Calculated properties

Q: What does r2SCAN+rVV10 give for MgCp2 adsorbed on bare CoSi2(111), ending in a Si-Co-Si trilayer (undissociated, 0.91 molecules/nm²) (remark: partly dissociated, with a bond stretched by over 18%)?
A: The shortest bond length between an Mg atom of the adsorbate and an Si atom of the surface is 2.86 angstrom, the shortest bond length between an Mg atom of the adsorbate and an Co atom of the surface is 2.52 angstrom, the shortest bond length between an C atom of the adsorbate and an Co atom of the surface is 2.20 angstrom, the shortest bond length between an C atom of the adsorbate and an Si atom of the surface is 2.08 angstrom, the shortest bond length between an H atom of the adsorbate and an Co atom of the surface is 1.72 angstrom and the largest change in d(Mg–C) from the free to the adsorbed molecule is 1.193 angstrom.